DFT results

formula  space group  method  number of 4p electrons per gallium atom in filled states  Ga 4p-band center vs. EF (occupied states) [eV]
GaAuPd3  P-1, No. 2  r2SCAN meta-GGA  2.1  -3.94